crystal	space group	case	functional	nearest-neighbour distance dNN of Co (neighbour: P), charge +1 [Å]	Δr(Co) from the lattice site, q = +1 [Å]	nearest-neighbour distance dNN of Co (neighbour: P), charge -1 [Å]	Δr(Co) from the lattice site, q = -1 [Å]
ordered In0.25Al0.75P	#215	In-site Co (CoIn), an ordered alloy	r2SCAN	2.22	0.05	2.31	0.00